Simulation summary

## CaRu2Zn2B [P4/mmm]
PET-OMat-S (machine-learned potential) results
lowest optical phonon at the zone centre (negative if imaginary): 105.9 cm⁻¹

## CrNb$_{3}$C$_{4}$ [Pm$\bar{3}$m], +1% biaxial strain in the (001) plane
PET-OMat-S (machine-learned potential) results
lowest optical phonon at the zone centre (negative if imaginary): 96.65 cm⁻¹

## Cd$_{2}$Cs$_{2}$F$_{4}$BrCl [I4mm]
r²SCAN+D4 results
lowest optical phonon at the zone centre (negative if imaginary): 48.98 cm⁻¹
mean electronic relative permittivity: 2.509
long-wavelength refractive index (mean over directions): 1.584
birefringence (extraordinary less ordinary index): 0.050

## Al$_{3}$CuNi$_{2}$Y$_{3}$ [P$\bar{6}$2m]
PBEsol results
lowest optical phonon at the zone centre (negative if imaginary): 118.2 cm⁻¹
resistivity from phonons at 300 K (in the basal plane): 50.63 μΩ cm
resistivity from phonons at 300 K (along c): 18.09 μΩ cm
electron-phonon coupling constant λ: 0.408
electrons' mean free path at 300 K: 4.736 nm

## NaScBa$_{2}$O$_{4}$ [P4/mmm]
r2SCAN results
lowest optical phonon at the zone centre (negative if imaginary): 71.20 cm⁻¹

## Zn$_{2}$SnMgTe$_{4}$ [C2/m]
r2SCAN results
lowest optical phonon at the zone centre (negative if imaginary): 35.82 cm⁻¹

## cubic yttrium oxide fluoride [F$\bar{4}$3m]
B1WC results
lowest optical phonon at the zone centre (negative if imaginary): 278.5 cm⁻¹

## Ni$_{4}$AlSb [F$\bar{4}$3m]
PET-OMat-S (machine-learned potential) results
lowest optical phonon at the zone centre (negative if imaginary): -108.0 cm⁻¹

## AgFr$_{2}$AsCl$_{6}$ [Fm$\bar{3}$m], +1.2% biaxial strain in the (001) plane
r2SCAN results
lowest optical phonon at the zone centre (negative if imaginary): 40.01 cm⁻¹
mean electronic relative permittivity: 4.451
long-wavelength refractive index (mean over directions): 2.110
birefringence (extraordinary less ordinary index): 0.043

## ZnAg$_{2}$GeSeTe$_{3}$ [Cm], on the lattice of Ag2CdGeSeTe3
PBEsol results
lowest optical phonon at the zone centre (negative if imaginary): 38.35 cm⁻¹

## In$_{2}$ScYN$_{4}$ [P4mm], -1% biaxial strain in the (001) plane
r2SCAN results
lowest optical phonon at the zone centre (negative if imaginary): 108.2 cm⁻¹

## Mg$_{2}$NH [R$\bar{3}$m]
PET-OMat-S (machine-learned potential) results
lowest optical phonon at the zone centre (negative if imaginary): 283.3 cm⁻¹

## GaIn$_{3}$S$_{4}$ [R3m]
rVV10 results
lowest optical phonon at the zone centre (negative if imaginary): 22.04 cm⁻¹

## MoGeO2 [C2/m], -3% biaxial strain in the (010) plane, other dimensions held
HSE06 results
lowest optical phonon at the zone centre (negative if imaginary): 70.95 cm⁻¹

## Sn$_{4}$SiGe$_{5}$ [Imm2], -3% biaxial strain in the (010) plane
PBEsol results
lowest optical phonon at the zone centre (negative if imaginary): 32.17 cm⁻¹

## Ga$_{3}$P$_{2}$As [I$\bar{4}$m2]
r2SCAN results
lowest optical phonon at the zone centre (negative if imaginary): 82.17 cm⁻¹

## M-YTaO4 [C2/c], +3% uniaxial strain along [100]
r2SCAN results
lowest optical phonon at the zone centre (negative if imaginary): 97.82 cm⁻¹

## SnPb$_{2}$SSe$_{2}$ [P$\bar{3}$m1]
BEEF-vdW results
lowest optical phonon at the zone centre (negative if imaginary): -31.31 cm⁻¹

## Sn2SiS2Se4 [P3m1]
rVV10 results
lowest optical phonon at the zone centre (negative if imaginary): 20.22 cm⁻¹

## Au$_{5}$Mn [P$\bar{6}$2m], at 9 GPa
HSE06 results
lowest optical phonon at the zone centre (negative if imaginary): 63.79 cm⁻¹

## Al$_{4}$InSb$_{5}$ [I$\bar{4}$m2], -1.6% biaxial strain in the (001) plane
PBEsol results
lowest optical phonon at the zone centre (negative if imaginary): 37.50 cm⁻¹

## InIr$_{2}$Y$_{2}$ [Immm], -1.5% biaxial strain in the (100) plane
PET-OMAD-S (machine-learned potential) results
lowest optical phonon at the zone centre (negative if imaginary): 87.50 cm⁻¹

## Ta$_{2}$Si$_{3}$C$_{4}$Ge [I$\bar{4}$m2], -1.5% biaxial strain in the (110) plane
PET-OMat-S (machine-learned potential) results
lowest optical phonon at the zone centre (negative if imaginary): 51.47 cm⁻¹

## Cu$_{2}$BeCl$_{4}$ [I$\bar{4}$2m], at 16 GPa
HSE03 results
lowest optical phonon at the zone centre (negative if imaginary): 53.88 cm⁻¹

## GaIn$_{4}$AsSb$_{4}$ [R3m], at 1.5 GPa
PBEsol results
lowest optical phonon at the zone centre (negative if imaginary): 24.83 cm⁻¹

## Al$_{2}$In$_{2}$Sc$_{3}$N$_{7}$ [R$\bar{3}$m], +2% biaxial strain in the (0001) plane
PBEsol results
lowest optical phonon at the zone centre (negative if imaginary): 71.93 cm⁻¹

## Cu2InSb2 [P-3m1]
PBEsol results
lowest optical phonon at the zone centre (negative if imaginary): 71.37 cm⁻¹
resistivity from phonons at 300 K (in the basal plane): 13.02 μΩ cm
resistivity from phonons at 300 K (along c): 18.89 μΩ cm
electron-phonon coupling constant λ: 0.485
electrons' mean free path at 300 K: 9.228 nm

## GaInPAs [P3m1]
PET-OMAD-S (machine-learned potential) results
lowest optical phonon at the zone centre (negative if imaginary): 32.33 cm⁻¹

## Y2In [P63/mmc]
r2SCAN results
lowest optical phonon at the zone centre (negative if imaginary): 67.72 cm⁻¹

## Au$_{2}$RhSc [P4/mmm], +3% uniaxial strain along [110]
PBEsol results
lowest optical phonon at the zone centre (negative if imaginary): 98.82 cm⁻¹

## LiSO3F [C2/m], +1.5% biaxial strain in the (001) plane
rVV10 results
lowest optical phonon at the zone centre (negative if imaginary): 21.44 cm⁻¹

## Hg$_{3}$Se$_{2}$Te [Pmm2]
Stillinger-Weber (force field) results
lowest optical phonon at the zone centre (negative if imaginary): 29.82 cm⁻¹